Computed values

Compound; Symmetry; Method; Elastic stiffness C44 [GPa]; Elastic stiffness C55 [GPa]; Elastic stiffness C66 [GPa]
Sr₅CaAl₂O₈F₂; No. 42; DFT-r2SCAN; 69.8; 51.1; 75.7